With RPBE, we obtain for Rh diffusion along the (10-11)[1-210] symmetric tilt grain boundary in hcp Ru (remark: the same calculation in r2SCAN missed its lab check) an activation energy for migration of the Rh–vacancy pair on Ru sites along [1-210] of 1.78 eV and an activation energy for migration of the Rh–vacancy pair on Ru sites along [10-1-2] of 2.31 eV.